Calculated properties

Crystal & Symmetry & System & Functional & Remark & Result & measured \\
\hline
TiZrSrBaO6 & Pmm2, orthorhombic & -1.5% uniaxial strain parallel to [001] & DFT (PBE) & doubtful & hole mass (harmonic mean over directions) 1.271 m_e & - \\
ordered In0.75Al0.25N & Pm, monoclinic & under biaxial strain of +1.5% in the (100) plane & DFT (PBEsol) & - & hole mass (harmonic mean over directions) 0.164 m_e; energy relative to the unstrained cell 5.119 meV/atom; mean in-plane stress, positive in tension 4.084 GPa & - \\
SrHfO3 (strontium hafnium oxide) & Imma, orthorhombic & under biaxial strain of +3% in the (001) plane & DFT (PBE) & doubtful & hole mass (harmonic mean over directions) 2.142 m_e & - \\
CaAl2S4 & Fd-3m & - & DFT-LDA & - & hole mass (harmonic mean over directions) 1.715 m_e & - \\
MoSSe & - & 2D sheet, uniaxial strain of +1.5% in the sheet plane, transverse to the shortest primitive vector & GFN1-xTB (tight binding) & - & hole mass (harmonic mean over directions) 1.380 m_e; energy relative to the unstrained cell 1.654 meV/atom; uniaxial stress, positive in tension 1.086 N/m & - \\
ZnCd5S5Se & P2, monoclinic & [001] axis strained by +3%, remaining dimensions unchanged & r2SCAN meta-GGA & - & hole mass (harmonic mean over directions) 0.396 m_e; energy relative to the unstrained cell 4.799 meV/atom; uniaxial stress, positive in tension 2.337 GPa & - \\
Ba2ZrSnO6 (barium zirconium tin oxide) & P4/mmm, tetragonal & +2.4% biaxial strain parallel to (001), zero out-of-plane strain & mBJ & - & hole mass (harmonic mean over directions) 1.855 m_e & - \\
ZnScAlO4 & Imma & - & r2SCAN meta-GGA & doubtful & hole mass (harmonic mean over directions) 1.157 m_e & - \\
ZnGe2ZrO5 & P3m1 & - & rev-vdW-DF2 & doubtful: the gap is so narrow that the bands may be inverted & hole mass (harmonic mean over directions) 0.738 m_e & - \\
Mg3Be3Zn2S8 (magnesium beryllium zinc sulfide) & C2/m, monoclinic & under 8 GPa pressure & WC & - & hole mass (harmonic mean over directions) 0.577 m_e & - \\
matlockite-type bismuthyl bromide & - & +0.75% uniaxial strain parallel to [100] & rev-vdW-DF2 & doubtful & hole mass (harmonic mean over directions) 1.115 m_e & - \\
BaSrPb2O6 (barium strontium lead oxide) & Pmma, orthorhombic & Pmma ordered phase, 67% dissimilar pairs & DFT (PBEsol) & - & hole mass (harmonic mean over directions) 1.632 m_e; energy relative to the Imm2 order 4.097 meV/atom & - \\
ordered In0.25Al0.75Sb & Pm, monoclinic & under 0.5 GPa pressure & DFT (PBEsol) & - & hole mass (harmonic mean over directions) 0.160 m_e & - \\
CsKSnCl6 & P42/mmc & - & DFT-LDA & doubtful & hole mass (harmonic mean over directions) 1.474 m_e & - \\
LiGaS2 & R-3m & - & DFT (PBE) & - & hole mass (harmonic mean over directions) 0.576 m_e; shear modulus (Hill average) 38.22 GPa; Young's modulus (Hill average) 93.68 GPa; elastic constant C11 135.3 GPa; elastic constant C12 42.72 GPa & - \\
YNbO4 & P-4m2 & - & DFT (PBE) & - & hole mass (harmonic mean over directions) 1.379 m_e & - \\
Pb2ZrSnSe6 & Cm & +1.5% shear strain between [100] and [010] & DFT (PBE) & - & hole mass (harmonic mean over directions) 1.071 m_e & - \\
GaS (gallium monosulfide) & - & 2D sheet & PBE+D3 & doubtful & hole mass (harmonic mean over directions) 1.080 m_e & - \\
ScCu2InO4 & C2/m & -4.5% biaxial strain in the (010) plane & DFT (PBEsol) & doubtful & hole mass (harmonic mean over directions) 1.689 m_e & - \\
BaNiF4 (barium nickel tetrafluoride) & Cmc2_1, orthorhombic & +1.5% uniaxial strain parallel to [100] & vdW-DF & doubtful & hole mass (harmonic mean over directions) 3.522 m_e & - \\
ordered Ge0.5Sn0.5O & P4mm, tetragonal & constrained to the CdSnO2 lattice & rev-vdW-DF2 & - & hole mass (harmonic mean over directions) 1.176 m_e & - \\
Sn2Ge2Se3Te & Pm & - & rev-vdW-DF2 & - & hole mass (harmonic mean over directions) 0.301 m_e & - \\
YLuAl2O6 (yttrium lutetium aluminum oxide) & P-3m1, trigonal & +2% biaxial strain parallel to (10-10), zero out-of-plane strain & DFT (PBEsol) & - & hole mass (harmonic mean over directions) 1.235 m_e; energy relative to the unstrained cell 11.31 meV/atom; mean in-plane stress, positive in tension 7.971 GPa & - \\
Bi4PO4Cl & C2/m & - & DFT (PBEsol) & doubtful: the gap is so narrow that the bands may be inverted & hole mass (harmonic mean over directions) 0.379 m_e & - \\
ZnMgSSe & P3m1, trigonal & - & DFT (PBEsol) & - & hole mass (harmonic mean over directions) 0.399 m_e & - \\
brookite titania & - & under biaxial strain of -0.5% in the (001) plane & DFT (PBEsol) & - & hole mass (harmonic mean over directions) 1.435 m_e & unstrained TiO2 (anatase, I41/amd): hole mass 0.8 m_e \\
zeta-niobia & - & +2% uniaxial strain parallel to [010] & DFT (PBEsol) & - & hole mass (harmonic mean over directions) 2.742 m_e & - \\
Cu2PbO2 (copper lead oxide) & C2/c, monoclinic & under biaxial strain of -1.5% in the (010) plane & DFT-LDA & doubtful & hole mass (harmonic mean over directions) 1.184 m_e & - \\
Al3Ga3WO12 (aluminum gallium tungsten oxide) & R3, rhombohedral & - & revTPSS & - & hole mass (harmonic mean over directions) 2.174 m_e & - \\
Pb3HfTi2O9 (lead hafnium titanium oxide) & Cmmm, orthorhombic & - & PBEsol+U & doubtful & hole mass (harmonic mean over directions) 0.457 m_e & - \\
tetragonal LaVO4 & I41/amd & +3% biaxial strain in the (100) plane & DFT-LDA & doubtful & hole mass (harmonic mean over directions) 1.446 m_e & - \\
2H-carborundum & - & under +0.75% shear between [1-100] and [0001] & BLYP & - & hole mass (harmonic mean over directions) 0.659 m_e; energy relative to the unstrained cell 0.295 meV/atom; shear stress 1.138 GPa & unstrained SiC (phase not stated): hole mass 1 m_e \\